Calculated properties

Compound & Space group & Method & Result \\
\hline
PtRh$_4$Ru$_4$ & I4/mmm & DFT-r2SCAN & wavelength at the reflectance minimum 390 nm; reflectance at the dip 75 % \\
BaAg2Se2 & C2/c & r2SCAN+rVV10 & energy above the convex hull 55 meV per atom; cohesive energy 3.79 eV per atom; ρ 6.05 g/cm3 \\
Fe2Cr3O12 & P-1 & r2SCAN+U & hole effective mass along a direction 15° from [1$\bar{1}$0] 7.3 m_e; effective mass of holes in the [110] direction 16 m_e \\
C$_{14}$H$_{12}$CuN$_2$O$_{10}$ & P$\bar{1}$ & r2SCAN+rVV10 & V$_{zz}$(Cu) -11.0 ×10²¹ V/m²; EFG asymmetry parameter η at the Cu site 0.34; Cu quadrupolar coupling magnitude 58.3 MHz; maximum copper nuclear quadrupole resonance (NQR) frequency 29.7 MHz \\
Ni$_2$GdCaP$_2$ & P6$_3$/mmc & DFT-r2SCAN & V$_{zz}$(P) -0.50 ×10²¹ V/m²; EFG asymmetry parameter η at the P site 0.00 \\
Na3ScNp2S6 & C2/m & DFT-r2SCAN & m$_e$*[010] 0.34 m_e; a-axis electron effective mass 0.38 m_e; m$_e$* (⊥ ab) 0.89 m_e \\
Ca$_4$N$_2$Te & Cmcm & DFT-r2SCAN & elastic stiffness C11 129 GPa; elastic stiffness C12 23.8 GPa; elastic stiffness C13 31.0 GPa; elastic stiffness C22 96.1 GPa; elastic stiffness C23 52.4 GPa; elastic stiffness C33 110 GPa \\
InAg$_2$Ba & R$\bar{3}$m & DFT-r2SCAN & hyperbolic bandwidth 0.00 eV; average interband ε₂ between 800 and 2500 nm 25 \\